First-principles data

* trigonal C2 S2 Ta3 in P-3m1: r2SCAN crystal density 10.20 g/cm^3, energy above the lowest-energy combination of other phases 59 meV per atom, cohesion energy 7.33 eV per atom, D(EF) 0.50 per eV per atom
* KNbOBr4 in C2, no spin: r2SCAN+rVV10 atomic volume 27 Å3/atom
* VReO6 in I4: r2SCAN atomic volume 13 Å3/atom
* monoclinic Ge1 Se2 Sr1 in P21/c: HSE06 calculated Eg (direct) 2.01 eV
* hexagonal In1 Pd2 Sb1 in P-6m2: r2SCAN magnetization M 0.0 μ_B/atom
* Heusler Ni2ZrIn in Fm-3m: r2SCAN lowest principal value of ρe-ph at 300 K from the r2SCAN functional 44.90 μΩ cm, ratio of the largest to the smallest principal resistivity calculated with r2SCAN 1, phonon-limited resistivity at 77 K from the Ziman formula (r2SCAN) 8.92 μΩ cm, phonon-limited (1/ρ)(dρ/dT) at T = 300 K from r2SCAN 0.35 % per K, Drude relaxation time at 300 K (r2SCAN) 6.2 fs, r2SCAN plasma frequency 4.20 eV
* trigonal Cl2 O6 V2 Zr1 in P-3m1: r2SCAN εs 14
* BaP2TeO8 in C2: r2SCAN crystal density 4.44 g/cm^3, cohesion energy 5.12 eV per atom
* foordite (tin niobate): r2SCAN, averaged at 300 K direction-averaged hole mass 1.06 m_0
* delafossite AgScO2 in R-3m: r2SCAN+rVV10 magnetization M 0.0 μ_B/atom
* BaSrTi2O6 in R3m: DD-r2SCANH with spin-orbit coupling calculated band gap Eg 4.0 eV [measured: Ba0.5Sr0.5TiO3 (alloy, Pm-3m): optical gap = 3.96 eV (film)]
* monoclinic Bi2 Cl1 In1 S4 in C2/m: r2SCAN heat of formation -0.7 eV per atom
* orthorhombic Ca2 S4 Ti1 in Pnma: r2SCAN+rVV10 heat of formation -2.0 eV per atom
* pyrite-type platinum dibismuthide in Pa-3: r2SCAN+rVV10 calculated band gap Eg 0.0 eV [measured: band gap = 0 eV (β, a metal, no gap)]
* tetragonal AlSbO4 (aluminium antimonate) in I41md: DD-r2SCANH with spin-orbit coupling calculated band gap Eg 4.9 eV
* α-Na2B4O7 in P-1: HSE06 calculated Eg (direct) 6.55 eV